First-principles data

- Ca3 Ge2 Zn2 (C2/m, no. 12): r2SCAN meta-GGA closest Zn–Ge contact distance 2.54 Å, closest Ca–Zn contact distance 3.02 Å
- As1 Ca1 Ga1 (Cmcm, no. 63): r2SCAN meta-GGA Ga 4s orbital occupancy per atom 1.1, Ga 4s-band center vs. E_F (occupied states) -7.19 eV, Ga 4p orbital occupancy per atom 2.1, As 4s orbital occupancy per atom 1.6, As 4s-band center vs. E_F (occupied states) -11.23 eV, As 4p orbital occupancy per atom 4.4